First-principles data

formula  symmetry  system  theory  remark  substitution energy [eV]
eta2-AlCu  -  Ag incorporated on the Cu sublattice (AgCu) (site 3 of 3), 1/15 substitution  MACE-MPA-0 (machine-learned potential)  -  0.66
YScPt2Bi2  P-4m2  Sb incorporated on the Bi sublattice (SbBi) (site 2 of 2), 1/8 substitution  r²SCAN  -  -0.70
HgZn2Sn3P6  P-4m2  In incorporated on the Sn sublattice (InSn) (site 2 of 2), 1/6 substitution  revPBE  doubtful: it includes the strain energy of another functional's geometry  0.34
beta-brass (CuZn)  Pm-3m  Nb substituting for Zn, 1 in 16  PET-OMAD-S (machine-learned potential)  -  1.43
InGaAlAs3  P3m1  Sn incorporated on the In sublattice (SnIn), 1/4 substitution  SCAN  doubtful: it includes the strain energy of another functional's geometry  1.17
ordered W0.375Mo0.625N  Cm  Mn incorporated on the W sublattice (MnW) (site 1 of 3), 1/6 substitution  GGA-PBE  doubtful  0.08
SrCuNiAs2  I-4m2  Bi incorporated on the As sublattice (BiAs), 1/10 substitution  GGA-PBEsol  -  0.96
ordered Hf0.5Zr0.5GeO4  I-4m2  Sb incorporated on the Ge sublattice (SbGe) (site 1 of 2), 1/6 substitution  SevenNet-l3i5+D3(BJ) (machine-learned potential)  -  2.59
SnSi3CGe3  Pmm2  Bi substituting for Sn, 1 in 4  PET-MAD-S 1.6 (machine-learned potential)  -  0.81
SiC  R-3m  As substituting for Si, 1 in 14  PET-MAD-S 1.6 (machine-learned potential)  -  1.33
ordered GaSe0.75S0.25  P3m1  Zn incorporated on the Ga sublattice (ZnGa) (site 4 of 4), +2% (0001) epitaxial strain, dopant fraction 1/16  SevenNet-0+D3(BJ) (machine-learned potential)  -  0.59
ordered Sn0.125Ge0.625Si0.25  P3m1  As incorporated on the Sn sublattice (AsSn), 1/4 substitution  rSCAN  -  0.14
GeAsSe  -  In incorporated on the Ge sublattice (InGe) (site 2 of 2) in a sheet, 1/8 substitution  MACE-MPA-0 (machine-learned potential)  -  -0.28
Sn2S2SeTe  P3m1  Bi substituting for Te, under -0.75% of biaxial strain in the (0001) plane (on the ordered crystal's own axes), 1 in 4  DFT-LDA  doubtful: it includes the strain energy of another functional's geometry  -0.01
HfReS2Se2  P-6m2  As substituting for S, 1 in 8  DFT-LDA  doubtful: it includes the strain energy of another functional's geometry  0.65
Ga2Al2N3P  P3m1  S incorporated on the P sublattice (SP), 1/4 substitution  PET-MAD-S 1.6 (machine-learned potential)  -  -1.03
Ge4Si3C  R3m  Sn incorporated on the Si sublattice (SnSi) (site 1 of 3), 1/12 substitution  PET-OMAD-S (machine-learned potential)  -  -0.76
CsKF2  P4/mmm  Sr substituting for Cs, 1 in 8  PET-OMat-S+D3(BJ) (machine-learned potential)  -  -1.34
Ga2Al4PAs5  P3m1  Te incorporated on the As sublattice (TeAs) (site 5 of 5), 1/15 substitution  DFT-LDA  -  1.03
zinc-blende SiGe  F-43m  Mn substituting for Si, 1 in 16  DFT-LDA  doubtful: it includes the strain energy of another functional's geometry  2.37
TaW2MoS8  P-6m2  Te incorporated on the S sublattice (TeS) (site 4 of 4), 1/24 substitution  PBE+D3(BJ)  -  1.65
Cu  -  substitutional Li (LiCu), 1/27 substitution  r²SCAN  doubtful: it includes the strain energy of another functional's geometry  -0.05
C15 ZrV2  Fd-3m  Ta incorporated on the Zr sublattice (Ta_Zr), 1/8 substitution  r²SCAN  -  -0.46
InAl5P6  P1  Sn substituting for Al (site 1 of 5), 1 in 10  GGA-PBE  -  1.97